{"compound": "Al2La8Sb2SeS3", "space_group": "#12", "method": "HSE06", "calculated band gap [eV]": 0.00}
{"compound": "AlGaRh2Hf2", "space_group": "#187", "system": "using the Ti2Rh2GaAl cell parameters", "method": "optB88-vdW", "density of states within about 0.2 eV of the Fermi level [states/eV per atom]": 0.480}
{"compound": "W2MoSe6", "space_group": "P-6m2", "method": "r²SCAN+D3(BJ)", "volume [Å³/atom]": 21.1}
{"compound": "GdSH", "space_group": "P4/nmm", "method": "BEEF-vdW", "calculated band gap [eV]": 0.22}